DFT results

We ran r²SCAN on BaV2Sb2 in Pmm2 and found that its crystallographic density Dx is 5.66 g/cm^3, its decomposition energy (negative if stable) is 152 meV/atom, its E_coh is 3.81 eV atom⁻¹ and its electronic DOS g(EF) is 0.53 per eV per atom. We ran r2SCAN+rVV10 on Y2Pt2Te5 in R-3 and found that its crystallographic density Dx is 7.32 g/cm^3, its decomposition energy (negative if stable) is 88 meV/atom, its E_coh is 4.74 eV atom⁻¹ and its electronic DOS g(EF) is 0.26 per eV per atom. When ThCu5Sb3 in #11 is calculated with r2SCAN+rVV10, the crystallographic density Dx is 8.90 g/cm^3, the decomposition energy (negative if stable) is 44 meV/atom, the E_coh is 4.21 eV atom⁻¹ and the electronic DOS g(EF) is 0.29 per eV per atom. When InN in #194 is calculated with r²SCAN, the crystallographic density Dx is 7.23 g/cm^3 and the E_coh is 3.58 eV atom⁻¹. Experimentally, InN (P63mc) has a density of 6.9 g/cm³ and a cohesive energy of 3.86 eV per atom (heats of formation). When Mo2SiO6 in #4 is calculated with r²SCAN, the crystallographic density Dx is 4.91 g/cm^3, the decomposition energy (negative if stable) is 48 meV/atom, the E_coh is 6.03 eV atom⁻¹ and the electronic DOS g(EF) is 0.11 per eV per atom. When Ni2Ir2S5 in #60 is calculated with r2SCAN+rVV10, the crystallographic density Dx is 8.27 g/cm^3, the decomposition energy (negative if stable) is 91 meV/atom and the E_coh is 4.91 eV atom⁻¹. We ran r2SCAN+rVV10 on ordered Sn0.5Ge0.5O2 in #60 and found that its crystallographic density Dx is 6.74 g/cm^3, its decomposition energy (negative if stable) is 41 meV/atom and its E_coh is 5.04 eV atom⁻¹. We ran r2SCAN+rVV10 on wurtzite BeTe in #186 and found that its crystallographic density Dx is 5.06 g/cm^3 and its E_coh is 3.65 eV atom⁻¹. Experiment gives BeTe (F-43m) a cohesive energy of 661 kJ/mol (heats of formation). Experiment gives BeTe (zincblende, F-43m) a density of 5.09 g/cm³ (calculated (X-ray) density). When CaAgCoF6 in #7 is calculated with r2SCAN+U, the crystallographic density Dx is 4.58 g/cm^3 and the decomposition energy (negative if stable) is 18 meV/atom. We ran r²SCAN on Y2WN4 in #62 and found that its crystallographic density Dx is 6.43 g/cm^3, its decomposition energy (negative if stable) is -71 meV/atom and its E_coh is 6.56 eV atom⁻¹. We ran r²SCAN on Ti3GaB8 in #191 and found that its crystallographic density Dx is 4.82 g/cm^3, its decomposition energy (negative if stable) is 191 meV/atom, its E_coh is 6.18 eV atom⁻¹ and its electronic DOS g(EF) is 0.20 per eV per atom. When Li16Ba3Te11 in #166 is calculated with r2SCAN+rVV10, the crystallographic density Dx is 3.94 g/cm^3, the decomposition energy (negative if stable) is 12 meV/atom and the E_coh is 3.35 eV atom⁻¹.